DFT results

HSE06 hybrid DFT predicts that LuAg4 [I4/m, #87] has a calculated Eg of 0.00 eV.
DFT-LDA predicts that Sr6N2BiSb [Fm-3m, #225] has a bulk modulus B of 55 GPa.
rVV10 gives PbBi2S4 [R-3m, #166] a hole eff. mass (directional harmonic avg.) of 0.418 mₑ, a polycrystalline shear modulus in the Voigt-Reuss-Hill approximation of 23.83 GPa, a Young's modulus E in the Hill approximation of 59.98 GPa, an elastic stiffness c11 of 90.86 GPa and an elastic stiffness c12 of 27.46 GPa.
r2SCAN+rVV10 gives CoNi2Cu2 [P-3m1, #164] a magnetization M of 0.63 μ_B/atom.
r2SCAN meta-GGA gives C_N (next to 3 In and 3 Sc) in ordered Sc0.5In0.5N [C2/c, #15] (1 in 16) a ΔE_sub of 3.61 eV.
rev-vdW-DF2 predicts that a film, in (110) orientation, of La4Sc (about 8 Å thick ({100} on the underlying cubic axes)) has an electron work function of 3.11 eV.
HSE06 hybrid DFT gives Se_S (next to 6 Hf) in HfZrCS [P-6m2, #187] (1 in 8) a density of states within about 0.4 eV of the Fermi energy of 0.174 states/eV per atom.
PBEsol+DMFT gives a (101) film of VCr4Al (about 8 Å thick) a calculated Eg of 0.00 eV.
r2SCAN+SOC predicts that Zn_Ge (next to 2 Ge and 8 Hf) in Hf4MoGe3 [C2/c, #15] (1 in 12) (remark: doubtful: it includes the strain energy of another functional's geometry) has a ΔE_sub of 0.95 eV.
GGA-PBEsol gives neutral Al_Y in YPdGa2Al4 [P4/mmm, #123] (32-atom cell, from the pure elements) an energy of formation of 3.40 eV.
r2SCAN meta-GGA predicts that Pb substituting for Al (10-fold site) in LaMn4Al8 [C2/m] (1 in 16) (remark: not the ground state) has a ΔE_sub of 1.50 eV.
GGA-PBEsol gives a (11-20)-oriented palladium metaarsenate surface [P-31m, #162] (4.9 Å film) (remark: doubtful: the reference from which the result counts may be unsound) an E_surf of 0.47 J/m².
r2SCAN+rVV10 gives a (110)-oriented MgLaNiAl surface [Cmc21, #36] (7.9 Å film) an E_surf of 1.44 J/m².
DFT-LDA gives Mo3ReS4Se4 [P3m1] a density of states within about 0.4 eV of the Fermi energy of 0.342 states/eV per atom.
GGA-PBEsol predicts that PdNi3In6 [P3m1, #156] has a density of states within about 0.4 eV of the Fermi energy of 0.333 states/eV per atom.
BEEF-vdW predicts that Nb_Zr (site 1 of 2) in HfZrMoN3 [P-6m2, #187] (1 in 8) has a density of states within about 0.4 eV of the Fermi energy of 0.530 states/eV per atom.
mBEEF predicts that neutral V_Sc (site 2 of 2) in scandium(III) sulfide [C2/c, #15] (30-atom cell) (remark: doubtful: the moment doesn't fit the electron count, so bands are partly filled on this k-mesh) has a total spin magnetic moment of the cell of 2.783 μB and a maximum spin magnetic moment on a single atom of 0.386 μB.
rVV10 predicts that neutral P_Sb in Al7P4Sb3 [R3, #146] (42-atom cell) has a calculated maximum gap around the Fermi energy of 1.306 eV and a calculated E_LUMO − E_HOMO of 1.306 eV.
HISS gives a (100)-oriented Rb2CuAuCl2Br4 surface [I4/mmm, #139] (11.1 Å film) a calculated Eg of 1.39 eV.
HSE06 hybrid DFT predicts that Pt substituting for Rh in HfRh4Zn2Al [P4/mmm] (1 in 16) has a density of states within about 0.4 eV of the Fermi energy of 0.155 states/eV per atom.
DFT-LDA gives a (100)-oriented Y2Sc5N7 surface [C2/m, #12] (10.2 Å film) an electron affinity χ of 2.85 eV.
r2SCAN+rVV10 gives the (010) surface of LaCoC2 [Cc] (8.1 Å film) a VBM depth below vacuum of 2.95 eV.
r2SCAN meta-GGA gives a (110)-oriented potassium hydrogen selenite surface [P-1, #2] (10.0 Å film) a VBM depth below vacuum of 6.72 eV.
PET-MAD-S 1.6 (machine-learned potential) gives a (101)-oriented TiNb2Mo3 surface [P4/mmm, #123] (12.0 Å film) an E_surf of 2.78 J/m².
HSE06 hybrid DFT gives a (11-20)-oriented CsYSnCl6 surface [P312, #149] (3.6 Å film) a calculated direct band gap of 4.014 eV.
r2SCAN+rVV10 gives SrNiTeO6 [P312, #149] a hole eff. mass (directional harmonic avg.) of 3.148 mₑ.
HSE06 hybrid DFT predicts that a film, in (11-20) orientation, of ditungsten carbide (about 10 Å thick) has a density of states within about 0.2 eV of the Fermi energy of 0.415 states/eV per atom.
DFT-LDA gives the (110) surface of Ti2NbCo [P4/mmm] (6.4 Å film) a calculated Eg of 0.00 eV.
rMS-RPBEl gives Mg2SeI2 [R-3m, #166] (remark: doubtful: it includes the strain energy of another functional's geometry) a formation energy of -1.10 eV/atom.
GGA-PBEsol predicts that the (110) surface of Ca4Mg5Sc [P4/mmm] (8.0 Å film) has a density of states within about 0.2 eV of the Fermi energy of 1.145 states/eV per atom.
HSE06 hybrid DFT gives a (10-10)-oriented Ti3ZnN surface [P63/mmc, #194] (19.6 Å film) an electron work function of 4.34 eV.
MVS gives a (11-20)-oriented BaSbAs surface [P3m1, #156] (14.4 Å film) an electron work function of 3.61 eV.